| formula | symmetry | system | theory | remark | result |
|---|---|---|---|---|---|
| quartz (SiO₂) | P3₂21, no. 154 | defect pair of C on the O site and Ga on the Si site, charge -1, spin 1, about C1 symmetry, nucleus: C with 1 Si at 1.77 Å and 1 Ga at 1.89 Å, part of the defect and with the most spin | r²SCAN on HSE06 geometries | in a test radical the isotropic part was over 25% off the all-electron value | ¹³C Fermi contact term a 171 MHz; ¹³C anisotropic hyperfine parameter b (A∥ = a + 2b) -36.6 MHz |
| niccolite (NiAs) | - | - | TASK | not checked against measurements; the lattice has imaginary phonons at 295 K in one or more functionals | areal ballistic conductance for transport normal to the (0001) plane 0.991 ×10¹⁵ S/m²; areal ballistic conductance for transport normal to the (101̄0) plane 0.847 ×10¹⁵ S/m²; areal ballistic conductance for transport normal to the (112̄0) plane 0.872 ×10¹⁵ S/m²; areal ballistic conductance for transport normal to the (101̄1) plane 0.867 ×10¹⁵ S/m²; ⟨G/A⟩ in the ballistic limit, averaged over all plane normals 0.875 ×10¹⁵ S/m² |
| AlMe2Cl adsorbed on AlN(0001), with NH2 on three in four of the top Al atoms and NH3 on the rest | - | coverage 1.00 per nm², intact | r²SCAN+rVV10 | not checked against measurements; the slab has an unscreened polarization field; counts from the monomer, though the vapour can be largely dimers | binding energy to the surface (negative if bound) -1.41 eV |
| InGaZnO₄ (amorphous, quench rate = 270 K/ps) | - | O atom (bonded to 1 In and 2 Ga; 3.21 Å from the defect) at an O vacancy (charge +2; the missing O was bonded to 1 In, 1 Ga and 2 Zn; nearest metals In at 2.4 Å, Zn at 2.4 Å, Ga at 2.6 Å, Zn at 3.0 Å and Zn at 3.2 Å) | r²SCAN | such values missed their lab check; a learned potential made the glass | C_Q(¹⁷O) 5.27 MHz; quadrupolar asymmetry 0.47 |